Relaxed structures from a DFT study of these cases:
- an O vacancy with added H near the interface of orthorhombic Hf0.5Zr0.5O2(100) on amorphous SiO2
- an O vacancy near the interface of orthorhombic Hf0.5Zr0.5O2(100) on amorphous SiO2

They can include metastable forms and reference structures, such as a clean host or a free molecule. Learned potentials proposed many of the starting structures, and made any amorphous part.

A periodic cell (HHf25O173Si37Zr25, charge +2, net moment 1 μB), relaxed in HSE06:
261
Lattice="11.3069 0 0 0.0483 11.343 0 0 0 25.8547" pbc="T T T"
O 0.685 1.085 0.02
O 2.998 5.935 0.024
O 9.8 7.901 0.117
O 5.061 7.606 0.161
O 7.349 8.878 0.173
O 11.274 10.116 0.22
O 6.762 1.063 0.251
O 9.369 1.883 0.258
O 0.487 6.721 0.314
O 2.575 10.822 0.269
O 4.925 4.13 0.381
Hf 1.275 4.898 0.853
Hf 3.619 9.107 0.851
Zr 9.207 4.145 0.982
Zr 2.341 1.505 1.306
Hf 6.002 2.849 1.337
Zr 4.622 5.806 1.324
Hf 8.198 7.383 1.349
Zr 6.738 10.611 1.335
Hf 10.368 0.511 1.425
Zr 11.33 8.394 1.444
O 8.682 10.827 1.804
O 11.036 3.921 1.934
O 6.585 6.2 1.852
O 1.961 8.738 1.95
O 7.66 3.388 2.442
O 5.096 10.155 2.406
O 0.682 1.095 2.496
O 2.09 3.161 2.528
O 2.876 5.527 2.475
O 8.886 5.625 2.588
O 4.18 7.782 2.582
O 9.685 7.99 2.625
O 6.27 1.173 2.758
O 7.328 8.853 2.815
O 10.936 10.2 2.774
O 2.848 0.174 2.881
O 5.207 4.194 2.934
O 0.571 6.727 2.939
O 9.707 1.741 3.054
Zr 2.409 7.421 3.634
Zr 0.161 2.884 3.669
Zr 7.043 5.172 3.661
Zr 4.61 0.587 3.819
Zr 9.171 9.736 3.77
Hf 5.609 8.616 3.944
Hf 7.907 1.872 4.038
Hf 3.389 4.133 4.008
Hf 1.185 10.958 4.024
Hf 10.226 6.396 4.067
O 10.357 4.349 4.543
O 5.839 6.605 4.459
O 8.032 11.188 4.508
O 3.656 2.163 4.58
O 1.357 8.954 4.555
O 7.261 3.607 5.045
O 2.749 5.877 5.039
O 5.062 10.363 5.035
O 0.505 1.324 5.051
O 9.561 8.158 5.093
O 1.655 3.603 5.228
O 8.436 5.882 5.229
O 3.928 8.137 5.233
O 10.7 10.443 5.293
O 6.175 1.323 5.39
O 7.006 8.883 5.583
O 2.587 11.211 5.604
O 9.183 2.097 5.712
O 4.69 4.368 5.699
O 0.201 6.624 5.702
Zr 2.305 1.885 6.318
Zr 9.078 4.138 6.33
Zr 4.558 6.399 6.288
Zr 0.057 8.698 6.307
Zr 6.851 10.921 6.337
Hf 8.09 7.49 6.626
Hf 3.615 9.732 6.634
Hf 10.342 0.703 6.653
Hf 5.808 2.951 6.68
Hf 1.328 5.199 6.659
O 6.402 6.323 7.115
O 1.899 8.657 7.149
O 4.108 1.836 7.237
O 10.918 4.054 7.172
O 8.67 10.908 7.174
O 0.827 1.185 7.589
O 3.105 5.743 7.643
O 5.375 10.29 7.645
O 7.594 3.491 7.702
O 9.879 8.013 7.651
O 8.748 5.749 7.843
O 11.01 10.283 7.841
O 1.964 3.465 7.939
O 4.246 8.042 7.857
O 6.499 1.213 7.999
O 0.736 6.332 8.329
O 7.489 8.669 8.282
O 3.044 10.897 8.34
O 9.755 1.831 8.402
O 5.217 4.042 8.41
Zr 6.921 5.271 8.932
Zr 2.488 7.476 8.896
Zr 9.212 9.788 8.912
Zr 4.734 0.693 8.988
Zr 0.17 2.941 8.972
Hf 10.197 6.465 9.198
Hf 1.212 10.866 9.168
Hf 5.68 8.752 9.305
Hf 7.914 1.973 9.369
Hf 3.41 4.067 9.383
O 5.696 6.668 9.682
O 1.197 8.814 9.65
O 10.306 4.405 9.829
O 3.528 2.018 10.016
O 8.296 11.331 9.969
O 0.629 1.269 10.097
O 2.724 5.867 10.243
O 9.587 8.206 10.228
O 5.146 10.514 10.245
O 7.294 3.752 10.397
O 8.403 6.018 10.401
O 10.705 10.427 10.373
O 3.881 8.244 10.536
O 6.185 1.497 10.64
O 1.596 3.587 10.635
O 7.021 9.008 10.917
O 4.66 4.355 11.048
O 11.306 6.6 11.009
O 9.151 2.256 11.138
O 2.248 10.886 11.112
Zr 2.156 1.585 11.537
Zr 9.024 4.322 11.505
Zr 4.438 6.451 11.457
Zr 0.119 8.711 11.456
Hf 9.967 0.452 11.684
Zr 6.72 11.003 11.698
Hf 8.221 7.606 11.844
Hf 1.208 5.309 11.872
Hf 5.883 3.083 12.133
O 6.367 6.435 12.149
O 1.811 8.276 12.275
Hf 3.332 9.549 12.337
O 10.848 4.028 12.525
O 0.254 1.523 12.595
O 8.434 11.166 12.596
O 2.991 5.849 12.833
O 9.887 8.221 12.878
O 10.951 10.366 12.947
O 3.442 0.992 12.971
O 8.762 5.851 12.985
O 6.052 1.301 13.143
O 5.161 10.421 13.081
O 7.436 3.861 13.215
O 4.601 7.789 13.175
O 1.872 3.295 13.287
Si 0.257 2.9 13.424
O 7.271 8.347 13.512
O 4.5 3.437 13.57
Si 6.094 7.293 13.569
Si 4.769 0.525 13.794
O 0.794 5.879 13.785
Si 10.336 9.306 14.027
Si 7.802 5.2 14.145
O 2.699 9.884 14.191
Si 2.272 6.146 14.335
Si 3.144 3.522 14.403
O 6.485 6.078 14.608
O 0.311 8.747 14.812
O 11.002 2.664 14.866
O 9.206 9.605 15.136
O 2.884 4.906 15.178
O 2.535 7.464 15.2
Si 1.873 8.948 15.201
O 4.725 0.654 15.415
O 2.854 2.361 15.492
O 8.689 4.99 15.468
O 0.359 0.281 15.995
Si 11.054 1.753 16.2
Si 4.075 1.803 16.388
O 9.537 7.342 16.44
O 9.512 1.557 16.624
O 5.06 3.091 16.569
Si 9.228 8.927 16.623
Si 9.415 5.757 16.712
O 1.782 9.553 16.718
O 10.807 5.002 17.048
Si 0.541 10.489 17.168
O 0.553 2.626 17.292
O 7.49 2.987 17.403
O 7.802 9.116 17.409
O 10.453 9.668 17.402
Si 6.027 3.498 17.797
O 3.631 1.356 17.89
Si 8.733 2.125 17.913
Si 11.101 3.799 18.107
O 8.612 5.534 18.075
O 6.072 5.078 18.168
O 0.821 11.322 18.535
O 9.767 3.085 18.719
O 8.198 0.878 18.77
Si 7.123 8.867 18.878
Si 7.325 5.753 18.98
O 5.529 2.655 19.087
O 5.518 9.075 19.165
O 0.709 4.301 19.315
O 7.293 7.322 19.266
Si 4.199 1.787 19.362
O 1.379 6.845 19.681
O 7.893 9.854 19.901
O 0.622 9.304 20.039
Si 0.36 10.877 20.015
Si 8.564 11.308 20.052
O 4.577 0.465 20.192
O 10.132 11.18 20.288
O 3.268 2.616 20.419
O 7.48 4.984 20.388
Si 1.181 5.393 20.366
O 3.153 8.693 20.42
Si 1.625 8.182 20.555
Si 4.76 8.762 20.577
O 2.602 5.026 21.018
O 1.126 0.305 21.176
O 5.084 4.312 21.244
O 7.943 0.725 21.336
O 5.291 7.402 21.282
Si 3.577 3.845 21.45
O 0.147 5.53 21.615
Si 6.614 4.54 21.665
O 5.138 9.878 21.701
Si 4.687 0.08 21.754
O 1.143 7.9 22.087
O 7.238 3.171 22.231
Si 7.229 1.586 22.449
O 3.318 0.241 22.59
Si 1.722 0.47 22.64
O 5.714 1.02 22.583
O 6.585 5.708 22.793
Si 0.481 6.591 22.793
Si 5.565 6.962 22.809
O 3.411 3.54 23.053
O 1.478 1.936 23.293
O 4.171 6.617 23.535
O 10.48 6.775 23.717
O 6.261 8.162 23.679
O 1.168 10.767 23.735
O 8.05 1.355 23.831
O 1.662 6.094 23.78
Si 2.57 2.754 24.173
Si 2.903 6.83 24.515
H 3.966 0.967 24.624
O 2.738 8.353 25.042
O 3.533 1.707 25.068
Si 5.987 8.641 25.167
Si 7.952 1.88 25.322
Si 10.301 6.404 25.294
Si 1.145 10.935 25.328
O 1.974 3.437 25.522
O 10.758 4.753 25.516
O 5.273 10.056 25.574
O 7.484 3.389 25.694
O 8.717 5.859 25.827

A periodic cell (HHf25O173Si37Zr25, charge +2, net moment 1 μB), relaxed in HSE06:
261
Lattice="11.3069 0 0 0.0483 11.343 0 0 0 25.8547" pbc="T T T"
O 0.66 1.101 0.012
O 3.015 5.948 0.054
O 9.775 7.921 0.115
O 4.99 4.231 0.244
O 5.061 7.615 0.168
O 7.35 8.884 0.167
O 11.238 10.134 0.212
O 6.769 1.058 0.277
O 9.348 1.916 0.264
O 0.458 6.733 0.299
O 2.518 10.798 0.278
Hf 1.214 4.876 0.79
Hf 3.6 9.15 0.823
Zr 9.166 4.162 0.948
Zr 2.411 1.476 1.267
Hf 5.994 2.802 1.342
Zr 6.741 10.594 1.332
Hf 10.377 0.532 1.414
Zr 4.573 5.952 1.423
Hf 8.186 7.397 1.352
Zr 11.322 8.406 1.431
O 8.682 10.837 1.806
O 10.981 3.93 1.905
O 6.563 6.221 1.859
O 1.959 8.718 1.939
O 2.073 3.217 2.449
O 7.615 3.388 2.415
O 5.105 10.166 2.42
O 0.677 1.117 2.497
O 2.871 5.59 2.522
O 8.857 5.632 2.58
O 4.181 7.793 2.566
O 9.678 8.001 2.62
O 6.26 1.202 2.756
O 5.145 4.209 2.795
O 7.321 8.86 2.811
O 10.939 10.212 2.764
O 2.848 0.138 2.871
O 0.551 6.752 2.951
O 9.691 1.757 3.053
Zr 0.159 2.898 3.626
Zr 2.381 7.446 3.643
Zr 7.032 5.181 3.652
Zr 4.593 0.598 3.812
Zr 9.175 9.755 3.757
Hf 7.905 1.871 4.034
Hf 3.353 4.147 3.99
Hf 5.608 8.64 3.953
Hf 1.171 10.989 4.013
Hf 10.21 6.405 4.061
O 5.808 6.602 4.43
O 3.621 2.174 4.548
O 10.337 4.354 4.529
O 8.008 11.189 4.501
O 1.34 8.979 4.555
O 0.484 1.35 5.048
O 7.243 3.611 5.017
O 5.046 10.375 5.039
O 2.727 5.891 5.053
O 9.543 8.171 5.088
O 1.639 3.621 5.198
O 8.409 5.892 5.214
O 3.917 8.148 5.221
O 10.68 10.461 5.282
O 6.156 1.333 5.384
O 4.688 4.373 5.648
O 6.98 8.882 5.582
O 2.573 11.23 5.6
O 9.153 2.101 5.717
O 0.178 6.635 5.7
Zr 2.286 1.901 6.305
Zr 9.071 4.146 6.315
Zr 4.542 6.406 6.276
Zr 0.042 8.714 6.299
Zr 6.836 10.935 6.335
Hf 10.332 0.716 6.648
Hf 8.081 7.498 6.621
Hf 3.6 9.745 6.629
Hf 5.796 2.961 6.667
Hf 1.316 5.213 6.651
O 6.388 6.327 7.099
O 1.887 8.662 7.139
O 4.094 1.848 7.22
O 10.906 4.059 7.159
O 8.657 10.915 7.167
O 0.818 1.195 7.585
O 3.1 5.746 7.638
O 9.87 8.023 7.647
O 5.364 10.299 7.642
O 7.581 3.501 7.685
O 8.739 5.758 7.831
O 4.235 8.051 7.846
O 10.999 10.296 7.833
O 1.952 3.477 7.924
O 6.486 1.224 7.988
O 0.729 6.339 8.322
O 7.479 8.675 8.274
O 3.033 10.905 8.334
O 9.746 1.84 8.398
O 5.204 4.053 8.391
Zr 6.913 5.278 8.92
Zr 2.48 7.485 8.888
Zr 9.2 9.797 8.907
Zr 4.723 0.702 8.98
Zr 0.163 2.949 8.966
Hf 10.188 6.474 9.19
Hf 1.202 10.878 9.164
Hf 5.671 8.761 9.298
Hf 7.905 1.98 9.362
Hf 3.401 4.077 9.374
O 1.19 8.825 9.641
O 5.691 6.675 9.671
O 10.301 4.413 9.82
O 3.515 2.026 10.003
O 8.28 11.338 9.956
O 0.618 1.28 10.095
O 2.719 5.877 10.235
O 9.58 8.215 10.221
O 5.135 10.525 10.239
O 7.29 3.761 10.385
O 8.398 6.024 10.391
O 10.695 10.437 10.367
O 3.877 8.251 10.528
O 6.176 1.507 10.632
O 1.591 3.597 10.627
O 7.013 9.014 10.909
O 4.655 4.359 11.036
O 11.301 6.608 11
O 9.144 2.262 11.13
O 2.24 10.896 11.107
Zr 4.435 6.457 11.449
Zr 0.114 8.719 11.448
Zr 2.151 1.594 11.534
Zr 9.021 4.327 11.497
Hf 9.966 0.461 11.683
Zr 6.713 11.012 11.69
Hf 8.216 7.611 11.836
Hf 1.203 5.317 11.866
Hf 5.881 3.092 12.131
O 6.364 6.433 12.142
O 1.808 8.283 12.262
Hf 3.33 9.556 12.327
O 10.847 4.032 12.519
O 0.251 1.53 12.596
O 8.428 11.174 12.585
O 2.989 5.855 12.823
O 9.885 8.224 12.868
O 10.944 10.37 12.943
O 3.441 1.003 12.965
O 8.763 5.856 12.976
O 6.048 1.308 13.137
O 5.157 10.43 13.073
O 7.441 3.865 13.209
O 4.602 7.79 13.167
O 1.876 3.298 13.283
Si 0.259 2.909 13.424
O 7.268 8.349 13.502
O 4.503 3.448 13.567
Si 6.094 7.291 13.563
Si 4.766 0.532 13.791
O 0.794 5.884 13.779
Si 10.335 9.304 14.022
Si 7.813 5.202 14.144
O 2.697 9.89 14.178
Si 2.272 6.152 14.328
Si 3.148 3.526 14.403
O 6.495 6.08 14.604
O 0.315 8.746 14.799
O 11.021 2.678 14.872
O 9.205 9.588 15.133
O 2.885 4.913 15.172
O 2.54 7.471 15.188
Si 1.876 8.953 15.192
O 4.725 0.658 15.413
O 2.867 2.372 15.498
O 8.707 4.988 15.462
O 0.371 0.288 15.992
Si 11.074 1.763 16.206
Si 4.084 1.805 16.4
O 9.559 7.327 16.448
O 9.531 1.572 16.626
O 5.079 3.082 16.588
Si 9.243 8.913 16.622
Si 9.431 5.742 16.718
O 1.79 9.558 16.706
O 10.825 4.994 17.067
Si 0.55 10.494 17.164
O 0.577 2.628 17.299
O 7.506 2.969 17.435
O 7.818 9.091 17.41
O 10.465 9.666 17.389
Si 6.041 3.477 17.826
O 3.638 1.353 17.899
Si 8.761 2.117 17.931
Si 11.128 3.794 18.129
O 8.617 5.505 18.07
O 6.083 5.056 18.201
O 0.824 11.325 18.531
O 9.794 3.077 18.737
O 8.254 0.854 18.778
Si 7.143 8.837 18.879
Si 7.347 5.731 18.998
O 5.544 2.622 19.107
O 5.532 9.001 19.149
O 0.737 4.285 19.341
O 7.348 7.301 19.287
Si 4.223 1.736 19.383
O 1.514 6.776 19.74
O 7.88 9.845 19.903
O 0.704 9.257 19.958
Si 0.397 10.828 20.009
Si 8.601 11.273 20.057
O 4.607 0.386 20.16
O 10.16 11.067 20.287
O 7.502 4.967 20.409
Si 1.223 5.34 20.427
O 3.322 2.533 20.489
O 3.203 8.685 20.472
Si 1.68 8.156 20.562
Si 4.811 8.719 20.585
O 1.139 0.254 21.182
O 2.577 4.888 21.159
O 8.024 0.718 21.343
O 5.1 4.285 21.266
O 5.31 7.345 21.295
Si 3.621 3.748 21.544
O 0.143 5.549 21.627
Si 4.729 0.015 21.733
Si 6.634 4.509 21.679
O 5.26 9.832 21.68
O 1.13 7.928 22.081
O 7.27 3.148 22.248
Si 7.253 1.555 22.436
O 3.349 0.082 22.54
O 5.741 1.001 22.52
Si 1.783 0.403 22.635
O 6.596 5.663 22.829
Si 0.474 6.622 22.795
Si 5.58 6.923 22.825
O 3.561 3.433 23.156
O 1.599 1.867 23.291
O 4.196 6.557 23.572
O 10.463 6.81 23.708
O 6.261 8.135 23.689
O 1.16 10.735 23.729
O 8.042 1.311 23.84
O 1.657 6.139 23.787
Si 2.621 2.684 24.264
Si 2.913 6.827 24.526
O 2.766 8.357 25.027
H 4.962 4.245 25.136
Si 5.986 8.645 25.165
Si 7.94 1.868 25.314
O 1.798 3.608 25.32
Si 10.259 6.436 25.279
Si 1.111 10.954 25.31
O 3.447 1.82 25.371
O 10.681 4.785 25.498
O 5.278 10.055 25.584
O 7.427 3.373 25.661
O 8.659 5.892 25.81

A periodic cell (HHf25O173Si37Zr25, charge +1), relaxed in HSE06:
261
Lattice="11.3069 0 0 0.0483 11.343 0 0 0 25.8547" pbc="T T T"
O 0.658 1.08 0.01
O 2.98 5.961 0.043
O 9.771 7.918 0.112
O 6.756 1.062 0.25
O 5.065 7.592 0.16
O 7.35 8.877 0.173
O 11.242 10.116 0.204
O 9.353 1.887 0.265
O 0.452 6.733 0.289
O 2.518 10.776 0.309
O 4.962 4.174 0.371
Hf 1.226 4.888 0.804
Hf 3.615 9.11 0.834
Zr 9.165 4.158 0.96
Zr 2.404 1.47 1.246
Hf 5.975 2.843 1.318
Zr 4.614 5.821 1.328
Zr 6.749 10.617 1.322
Hf 10.383 0.519 1.412
Hf 8.184 7.395 1.361
Zr 11.321 8.398 1.424
O 8.699 10.81 1.802
H 4.307 1.833 1.895
O 10.989 3.917 1.908
O 6.57 6.228 1.88
O 1.955 8.69 1.928
O 7.632 3.396 2.424
O 5.109 10.179 2.396
O 0.685 1.102 2.49
O 2.073 3.195 2.483
O 2.899 5.557 2.502
O 8.87 5.631 2.589
O 4.185 7.815 2.585
O 9.689 7.992 2.621
O 6.353 1.13 2.763
O 7.33 8.863 2.83
O 10.952 10.2 2.767
O 2.854 0.123 2.89
O 5.201 4.194 2.937
O 0.564 6.715 2.941
O 9.706 1.744 3.054
Zr 0.178 2.888 3.62
Zr 2.405 7.422 3.616
Zr 7.028 5.176 3.655
Zr 4.632 0.608 3.769
Zr 9.182 9.75 3.751
Hf 5.601 8.634 3.938
Hf 7.918 1.875 4.024
Hf 3.374 4.14 3.99
Hf 1.19 10.974 4.007
Hf 10.222 6.394 4.056
O 10.354 4.348 4.537
O 5.831 6.616 4.468
O 1.352 8.957 4.548
O 8.053 11.192 4.53
O 3.638 2.156 4.561
O 0.499 1.339 5.043
O 7.266 3.609 5.04
O 5.049 10.387 5.019
O 2.744 5.884 5.051
O 9.554 8.164 5.087
O 1.653 3.611 5.217
O 8.429 5.887 5.229
O 3.928 8.148 5.237
O 10.696 10.449 5.288
O 6.169 1.334 5.379
O 6.987 8.893 5.599
O 2.554 11.21 5.63
O 9.177 2.102 5.726
O 4.689 4.371 5.693
O 0.19 6.627 5.706
Zr 2.303 1.889 6.297
Zr 9.084 4.142 6.311
Zr 4.559 6.405 6.276
Zr 0.06 8.705 6.287
Zr 6.851 10.933 6.321
Hf 10.345 0.708 6.636
Hf 1.331 5.205 6.647
Hf 8.091 7.497 6.613
Hf 3.613 9.741 6.62
Hf 5.812 2.958 6.666
O 6.401 6.328 7.117
O 1.899 8.658 7.146
O 4.108 1.842 7.228
O 10.921 4.06 7.171
O 8.667 10.916 7.181
O 0.824 1.196 7.586
O 3.109 5.744 7.647
O 9.879 8.023 7.647
O 5.374 10.298 7.636
O 7.595 3.5 7.699
O 8.751 5.757 7.84
O 11.014 10.289 7.834
O 1.966 3.471 7.933
O 4.246 8.05 7.858
O 6.5 1.221 7.992
O 0.74 6.338 8.328
O 7.493 8.671 8.288
O 3.047 10.901 8.345
O 9.758 1.836 8.407
O 5.221 4.047 8.408
Zr 6.925 5.279 8.92
Zr 2.488 7.483 8.885
Zr 9.215 9.796 8.899
Zr 4.732 0.701 8.972
Zr 0.172 2.946 8.959
Hf 10.198 6.474 9.185
Hf 1.212 10.876 9.156
Hf 5.682 8.76 9.293
Hf 7.916 1.982 9.357
Hf 3.412 4.08 9.367
O 1.201 8.824 9.648
O 5.699 6.676 9.682
O 10.311 4.413 9.826
O 3.53 2.026 10.009
O 8.297 11.338 9.971
O 0.635 1.276 10.094
O 2.729 5.876 10.241
O 9.59 8.213 10.225
O 5.154 10.524 10.235
O 7.299 3.76 10.395
O 8.407 6.025 10.397
O 10.707 10.435 10.367
O 3.885 8.253 10.54
O 6.188 1.507 10.635
O 1.599 3.596 10.631
O 7.019 9.013 10.921
O 4.662 4.36 11.044
O 11.31 6.608 11.004
O 9.153 2.264 11.137
O 2.253 10.894 11.111
Zr 0.121 8.719 11.446
Zr 2.161 1.595 11.527
Zr 9.032 4.328 11.495
Zr 4.446 6.457 11.45
Hf 9.967 0.46 11.677
Zr 6.725 11.013 11.685
Hf 8.224 7.611 11.835
Hf 1.214 5.316 11.862
Hf 5.892 3.092 12.122
O 6.375 6.431 12.148
O 1.812 8.285 12.274
Hf 3.336 9.554 12.322
O 10.855 4.033 12.522
O 0.257 1.528 12.592
O 8.436 11.174 12.595
O 2.995 5.856 12.826
O 9.892 8.224 12.872
O 10.951 10.372 12.943
O 3.446 1.007 12.967
O 8.772 5.855 12.981
O 6.057 1.309 13.136
O 5.161 10.43 13.07
O 7.447 3.863 13.214
O 4.612 7.786 13.177
O 1.882 3.298 13.284
Si 0.266 2.906 13.419
O 7.279 8.344 13.513
O 4.513 3.447 13.568
Si 6.104 7.289 13.567
Si 4.773 0.533 13.785
O 0.799 5.883 13.78
Si 10.341 9.308 14.02
Si 7.817 5.2 14.143
O 2.707 9.889 14.183
Si 2.277 6.152 14.327
Si 3.155 3.527 14.399
O 6.5 6.077 14.609
O 0.318 8.752 14.805
O 11.024 2.675 14.867
O 9.21 9.595 15.133
O 2.891 4.913 15.172
O 2.539 7.469 15.193
Si 1.88 8.955 15.192
O 4.732 0.657 15.408
O 2.87 2.372 15.495
O 8.709 4.99 15.465
O 0.373 0.29 15.992
Si 11.074 1.763 16.202
Si 4.09 1.805 16.39
O 9.555 7.334 16.451
O 9.532 1.57 16.624
O 5.083 3.085 16.575
Si 9.242 8.921 16.622
Si 9.429 5.748 16.718
O 1.793 9.56 16.708
O 10.824 5 17.064
Si 0.553 10.497 17.166
O 0.575 2.632 17.295
O 7.509 2.976 17.422
O 7.816 9.104 17.407
O 10.466 9.671 17.39
Si 6.043 3.485 17.812
O 3.647 1.353 17.89
Si 8.758 2.12 17.925
Si 11.126 3.798 18.125
O 8.619 5.511 18.073
O 6.084 5.066 18.18
O 0.826 11.334 18.53
O 9.792 3.079 18.731
O 8.242 0.862 18.773
Si 7.134 8.848 18.876
Si 7.341 5.737 18.992
O 5.546 2.633 19.093
O 5.525 9.015 19.149
O 0.732 4.291 19.334
O 7.339 7.309 19.27
Si 4.224 1.75 19.374
O 1.49 6.79 19.726
O 7.875 9.852 19.9
O 0.7 9.27 19.951
Si 0.393 10.84 20.009
Si 8.593 11.282 20.055
O 4.615 0.407 20.159
O 10.153 11.079 20.27
O 7.486 4.971 20.399
Si 1.217 5.351 20.418
O 3.308 2.554 20.456
O 3.193 8.681 20.471
Si 1.666 8.162 20.56
Si 4.802 8.728 20.588
O 2.585 4.913 21.126
O 1.122 0.261 21.19
O 8.02 0.723 21.342
O 5.094 4.279 21.26
O 5.319 7.36 21.289
Si 3.607 3.756 21.531
O 0.137 5.549 21.617
Si 4.723 0.036 21.735
Si 6.623 4.514 21.678
O 5.238 9.847 21.68
O 1.1 7.933 22.07
O 7.277 3.154 22.227
Si 7.255 1.567 22.44
O 3.339 0.124 22.524
O 5.744 1.009 22.521
Si 1.77 0.423 22.645
O 6.598 5.678 22.811
Si 0.46 6.62 22.793
Si 5.575 6.93 22.825
O 3.513 3.424 23.121
O 1.558 1.881 23.295
O 4.176 6.587 23.54
O 10.449 6.799 23.705
O 6.266 8.137 23.688
O 1.18 10.73 23.734
O 8.053 1.327 23.835
O 1.652 6.143 23.767
Si 2.613 2.687 24.263
Si 2.905 6.831 24.517
O 2.763 8.362 25.018
Si 5.988 8.632 25.171
O 3.401 1.756 25.33
Si 7.944 1.873 25.317
Si 10.253 6.428 25.283
Si 1.126 10.934 25.318
O 1.807 3.591 25.355
O 10.682 4.782 25.503
O 5.276 10.04 25.583
O 7.471 3.385 25.666
O 8.659 5.891 25.821
